Formula  Case  Method  Remark  Result
an In dangling bond (backed by two As and one O) with added H near the interface of Al2O3 on In-terminated InAs(001)  0.5 Å into the InAs from interface 2, the lower cation-terminated (001) face of InAs against Al2O3  r2SCAN meta-GGA  one site in one model; this method missed its lab check  d(In-H), q = 0 1.701 Å; ν̃_harm(In-H), charge state 0 1883 cm⁻¹; anharmonic ν̃(In–H) stretch, charge state 0 1829 cm⁻¹; harmonic In-D stretching-mode wavenumber in the 0 charge state 1338 cm⁻¹; ν_anh(In-D), charge 0 1310 cm⁻¹
Si(100)-2×1 fully terminated by H–Si–Si–H dimers  reaction Si-H* + ZrI4 → Si-ZrI3* + HI (ligand exchange on a hydrogen-ended surface), calculated in a cell of 1.18 square nanometers  transition-state theory on RPBE//r2SCAN+rVV10  not checked against measurements  log10 of the reaction rate per free site (s⁻¹) from the gas phase at 1 Torr and 100 °C -33.4; log10 of the reaction rate per free site (s⁻¹) from the gas phase at 1 Torr and 200 °C -26.4; log10 of the reaction rate per free site (s⁻¹) from the gas phase at 1 Torr and 300 °C -21.8; log10 of the reaction rate per free site (s⁻¹) from the gas phase at 1 Torr and 400 °C -18.5